Calculated properties

We ran PBE on trigonal Ag$_2$Co$_7$Sn$_3$ (P3m1, no. 156) (remark: doubtful: it includes the strain energy of another functional's geometry) and found that its E$_f$ is 0.20 eV atom⁻¹. When Pd3NiGe2Si2 (Pm) (+1.5% uniaxial strain along [100]) is calculated with PBE, the atomic volume is 15.2 Å³/atom. We ran HSE06@PBE on monoclinic WMo$_3$O$_{12}$ (Pm, no. 6) (+4.5% (001) biaxial strain) and found that its calculated bandgap is 3.61 eV. When cubic Fe$_3$NiN (Pm$\bar{3}$m, no. 221) is calculated with PBEsol, the incompressibility is 155 GPa. We ran revTPSS on cubic RhSb$_3$ (Im$\bar{3}$, no. 204) (+2.4% (001) biaxial strain) and found that its E$_{strained}$ − E$_{unstrained}$ is 18.04 meV atom⁻¹ and its average in-plane stress (tensile positive) is 4.662 GPa. We ran HSEsol on K2Li2AsBr (R3m, rhombohedral) (at 1 GPa) and found that its calculated lowest direct bandgap is 0.873 eV. When Mo2SSe3 (P-6m2) (-1% biaxial strain in the (0001) plane) is calculated with MACE-MPA-0+D3(BJ) (machine-learned potential), the E$_{strained}$ − E$_{unstrained}$ is 3.090 meV atom⁻¹ and the average in-plane stress (tensile positive) is -2.586 GPa. When hexagonal SnGe$_2$ (P$\bar{6}$m2, no. 187) is calculated with RPBE (remark: doubtful: it includes the strain energy of another functional's geometry), the E$_f$ is 0.07 eV atom⁻¹.